Relaxed structures from a DFT study of these cases:
- cleavage on the (111) plane of SrO (Fm-3m)
- the (111) surface of SrO (Fm-3m)

They can include metastable forms, forms that only their symmetry keeps from distorting, and reference structures, such as a clean host or a free molecule. Many lattices were held, and may come from another functional. Learned potentials proposed many of the starting structures, and made any amorphous part.

A slab (6 O and 6 Sr atoms), relaxed in r2SCAN with the first 4 atoms held:
12
Lattice="3.6482 0 0 1.8241 3.1594 0 0 0 28.9" pbc="T T F"
O 1.824 1.053 12.207
Sr 0 0 13.697
O 3.648 2.106 15.186
Sr 1.824 1.053 16.676
O 3.648 2.106 6.623
Sr 1.824 1.053 7.536
O 0 0 9.304
Sr 3.648 2.106 10.606
O 0 0 18.303
Sr 3.648 2.106 19.663
O 1.824 1.053 21.295
Sr 0 0 22.694

A slab (6 O and 6 Sr atoms, net moment 0.9 μB), relaxed in r2SCAN with the first 4 atoms held:
12
Lattice="3.6482 0 0 1.8241 3.1594 0 0 0 28.9" pbc="T T F"
O 1.824 1.053 12.207
Sr 0 0 13.697
O 3.648 2.106 15.186
Sr 1.824 1.053 16.676
O 3.701 2.077 6.542
Sr 1.843 1.041 7.636
O 5.47 3.158 9.254
Sr 3.648 2.105 10.634
O 0.006 0.003 18.274
Sr 3.655 2.11 19.66
O 1.831 1.054 21.263
Sr 0.006 0.006 22.686

A slab (24 O and 24 Sr atoms, net moment 3.5 μB), relaxed in r2SCAN with the first 16 atoms held:
48
Lattice="7.2964 0 0 3.6482 6.3189 0 0 0 28.9" pbc="T T F"
O 1.824 1.053 12.207
O 5.472 1.053 12.207
O 3.648 4.213 12.207
O 7.296 4.213 12.207
Sr 0 0 13.697
Sr 3.648 0 13.697
Sr 1.824 3.159 13.697
Sr 5.472 3.159 13.697
O 3.648 2.106 15.186
O 7.296 2.106 15.186
O 5.472 5.266 15.186
O 9.121 5.266 15.186
Sr 1.824 1.053 16.676
Sr 5.472 1.053 16.676
Sr 3.648 4.213 16.676
Sr 7.296 4.213 16.676
O 3.648 2.106 6.538
O 7.296 2.106 6.538
O 5.472 5.266 6.538
O 9.121 5.266 6.538
Sr 1.824 1.053 7.631
Sr 5.472 1.053 7.631
Sr 3.648 4.213 7.631
Sr 7.296 4.213 7.631
O 0 0 9.252
O 3.648 0 9.252
O 1.824 3.159 9.252
O 5.472 3.159 9.252
Sr 3.648 2.106 10.633
Sr 7.296 2.106 10.633
Sr 5.472 5.266 10.633
Sr 9.121 5.266 10.633
O 0 0 18.276
O 3.648 0 18.276
O 1.824 3.159 18.276
O 5.472 3.159 18.276
Sr 3.648 2.106 19.66
Sr 7.296 2.106 19.66
Sr 5.472 5.266 19.66
Sr 9.121 5.266 19.66
O 1.824 1.053 21.264
O 5.472 1.053 21.264
O 3.648 4.213 21.264
O 7.296 4.213 21.264
Sr 0 0 22.688
Sr 3.648 0 22.688
Sr 1.824 3.159 22.688
Sr 5.472 3.159 22.688

A slab (12 O and 12 Sr atoms, net moment 1.7 μB), relaxed in r2SCAN with the first 8 atoms held:
24
Lattice="3.6482 0 0 0 6.3189 0 0 0 28.9" pbc="T T F"
O 1.824 1.053 12.207
O 0 4.213 12.207
Sr 0 0 13.697
Sr 1.824 3.159 13.697
O 0 2.106 15.186
O 1.824 5.266 15.186
Sr 1.824 1.053 16.676
Sr 0 4.213 16.676
O 0 2.107 6.61
O 1.824 5.266 6.61
Sr 1.824 1.054 7.592
Sr 0 4.213 7.592
O 0 0 9.286
O 1.824 3.16 9.286
Sr 0 2.107 10.618
Sr 1.824 5.266 10.618
O 0 0 18.291
O 1.824 3.159 18.291
Sr 0 2.106 19.663
Sr 1.824 5.265 19.663
O 1.824 1.052 21.282
O 0 4.212 21.282
Sr 1.824 3.159 22.691
Sr 0 6.318 22.691

A slab (12 O and 12 Sr atoms), relaxed in r2SCAN with the first 6 atoms held:
24
Lattice="3.6482 0 0 0 6.3189 0 0 0 30.4" pbc="T T F"
O 0 2.105 13.697
O 1.824 5.265 13.697
Sr 1.824 1.052 15.186
Sr 0 4.212 15.186
O 1.824 3.159 16.675
O 0 6.318 16.675
Sr 1.824 1.285 6.576
O 0 0.259 7.608
O 1.824 2.998 7.969
Sr 1.824 5.174 9.071
Sr 0 2.124 9.38
O 0 4.26 10.672
O 1.824 1.018 10.769
Sr 1.824 3.17 12.228
Sr 0 6.299 12.188
Sr 0 2.094 18.144
Sr 1.824 5.284 18.184
O 0 4.246 19.603
O 1.824 1.004 19.7
Sr 1.824 3.14 20.992
Sr 0 0.09 21.301
O 0 2.266 22.403
O 1.824 5.005 22.764
Sr 0 3.979 23.796

A slab (12 O and 12 Sr atoms), relaxed in r2SCAN with the first 8 atoms held:
24
Lattice="3.6482 0 0 0 6.3189 0 0 0 28.9" pbc="T T F"
O 1.824 1.053 12.207
O 0 4.213 12.207
Sr 0 0 13.697
Sr 1.824 3.159 13.697
O 0 2.106 15.186
O 1.824 5.266 15.186
Sr 1.824 1.053 16.676
Sr 0 4.213 16.676
O 0 2.587 6.824
Sr 1.824 4.086 7.199
Sr 1.824 1.226 7.72
O 0 5.745 7.957
O 0 0.134 9.273
O 1.824 3.137 9.434
Sr 0 2.184 10.703
Sr 1.824 5.2 10.709
O 0 0 18.191
O 1.824 3.159 18.192
Sr 0 2.106 19.646
Sr 1.824 5.265 19.646
O 1.824 1.052 21.191
O 0 4.212 21.191
Sr 0 0.001 22.648
Sr 1.824 3.16 22.649

A slab (24 O and 24 Sr atoms), relaxed in r2SCAN with the first 16 atoms held:
48
Lattice="7.2964 0 0 3.6482 6.3189 0 0 0 31.9" pbc="T T F"
Sr 0.001 0 13.697
Sr 3.649 0 13.697
Sr 1.825 3.159 13.697
Sr 5.473 3.159 13.697
O 3.649 2.106 15.186
O 7.297 2.106 15.186
O 5.473 5.265 15.186
O 9.121 5.265 15.186
Sr 1.825 1.053 16.676
Sr 5.473 1.053 16.676
Sr 3.649 4.212 16.676
Sr 7.297 4.212 16.676
O 0.001 0 18.165
O 3.649 0 18.165
O 1.825 3.159 18.165
O 5.473 3.159 18.165
O 9.121 5.265 6.676
Sr 5.473 0.896 7.888
Sr 3.513 4.291 7.888
Sr 7.433 4.291 7.888
O 5.473 3.159 9.039
O 9.121 3.308 9.314
O 7.426 6.244 9.314
O 10.816 6.244 9.314
Sr 3.612 2.085 10.67
Sr 7.334 2.085 10.67
Sr 5.473 5.307 10.67
Sr 9.121 5.265 10.859
O 1.825 1.053 12.166
O 5.473 1.086 12.22
O 3.678 4.195 12.22
O 7.268 4.195 12.22
Sr 9.121 5.265 19.632
Sr 3.683 2.126 19.663
Sr 7.263 2.126 19.663
Sr 5.473 5.226 19.663
O 5.473 1.012 21.148
O 1.825 1.053 21.097
O 3.614 4.233 21.148
O 7.332 4.233 21.148
Sr 0.064 0.036 22.515
Sr 3.585 0.036 22.515
Sr 1.825 3.086 22.515
Sr 5.473 3.159 23.125
O 3.458 1.996 23.95
O 7.488 1.996 23.95
O 5.473 5.486 23.95
Sr 1.825 1.053 25.283
